Calculations on Zr<sub>3</sub>PtRhPdAlIn<sub>2</sub> (Pm, No. 6) with r2SCAN meta-GGA yield a mean density of states in a window of roughly ±0.4 eV centred on E<sub>F</sub> of 0.351 states/eV per atom, a VRH shear modulus G of 67.94 GPa, a Young's modulus E in the Hill approximation of 176.1 GPa, a Poisson's ratio (Voigt–Reuss–Hill average) of 0.296, a longitudinal wave velocity of the polycrystalline aggregate of 5.038 km/s and an isotropic aggregate V<sub>S</sub> of 2.713 km/s.